Computed values

[r2SCAN on HSE06 geometries] α-GaN, substitutional Ca on the Ga site neighboring substitutional Ge on the Ga site, charge state +1, total spin 1/2, approximate point group C1: net unpaired spin on all calcium atoms combined = 0.04 electrons, net unpaired spin on all gallium atoms combined = -0.03 electrons, net unpaired spin on all germanium atoms combined = 0.00 electrons, net unpaired spin on all nitrogen atoms combined = 0.99 electrons